Calculated properties

Within r2SCAN+SOC, the (110) Ge3C2 surface (space group Imm2) (8.1 Å film) is found to have an electron affinity of 4.60 eV.
Pd-site In in cubic palladium diselenide (1 in 8) was studied in r2SCAN+SOC (remark: doubtful), where its ΔE_sub equals 0.03 eV.
Within MACE-MPA-0 (machine-learned potential), Cd4HgSeTe4 (space group Cm) (remark: without LO-TO splitting) is found to have a top zone-centre optical mode of 166 cm^-1.
Within BLYP, Pd-site Ag in Sr2PdNiAs4 (space group Pm) (1 in 4) (remark: doubtful: it includes the strain energy of another functional's geometry) is found to have a ΔE_sub of 0.91 eV.
Within EAM (force field), CuAg4Al4 (space group I4/mmm) is found to have an elastic-constant Debye temperature TD of 303.1 K.
Within rMS-RPBEl, RhPt6Au (space group P4/mmm) is found to have a density of electronic states g(E) within roughly 0.4 eV on either side of the Fermi level of 1.443 states/eV per atom.
Within PBEsol+DMFT, Zr2Sn2FeNi (space group P4212) is found to have a highest long-lived on-site d-electron moment in the paramagnetic (PM) phase of 0.580 Bohr magnetons, a largest instantaneous d-shell moment m_inst of 1.823 Bohr magnetons and a mass enhancement factor of 1.399.
Within PBEsol, neutral Y on the Sc site in YSc4 (space group C2/m) (30-atom cell, Y-rich) is found to have a formation enthalpy of 0.12 eV.
C-site B in LiCoC4O4 (space group P-43m) (25% B) was studied in r2SCAN, where its total spin magnetic moment of the cell equals 1 Bohr magnetons and its largest on-site spin moment equals 0.514 Bohr magnetons.
Within r2SCAN+D3(BJ), a nanosheet of Hf2ZrSe4Te2 (space group Cm) (1 layer) is found to have an electron affinity of 4.87 eV.
Within r2SCAN+D3(BJ), the (110) Pd2ZnIn surface (space group Fm-3m) (8.9 Å film) is found to have a workfunction of 4.69 eV.
The (100) surface of MoPt5 (space group Cmmm) (7.8 Å film) was studied in TM (remark: doubtful: it includes the strain energy of another functional's geometry), where its surface energy equals 2.66 J m⁻².